First-principles data

With PET-OMat-S (machine-learned potential), we obtain for vanadium replacing Ti in TiCs₂P₂ (Ibam, #72) (1-in-6 replacement) a substitution energy of 1.0 eV.
With r2SCAN+D3(BJ)-ATM, we obtain for the (110) surface of In₂IrBa (Cmcm, #63) (slab thickness = 8.2 Å) a surface energy of 1.1 J/m².
Calculations on CuK₂Rb₃P₂ (R3̄m, #166) with GGA-PBEsol yield an elastic constant C44 of 5.21 GPa, a Poisson's ratio (Hill average) of 0.295, a longitudinal speed of sound in a polycrystal of 3.208 km/s, a transverse speed of sound in a polycrystal of 1.728 km/s and an elastic Debye temperature of 184.9 K.
Calculations on a neutral Ga vacancy (next to 4 Sb) in In3Ga2P2Sb3 (Cm) (30-atom cell) with GGA-PBEsol yield a calculated gap between filled and empty levels of 0.000 eV.